α-cristobalite SiO2(101) with 4.9 single silanols per nm², band of the O-H stretch of OH bonded to Si (one mode per cell) at the reacting site after the step O-HfCl3* + H2O2 → O-HfCl2(OOH)* + HCl (earlier: HfCl4 binds at O-H and loses Cl as HCl), 1.6 nm² cell
functional: PBEsol
remark: the product may have lower forms
average interatomic distance in the bonds that stretch: 0.977 Å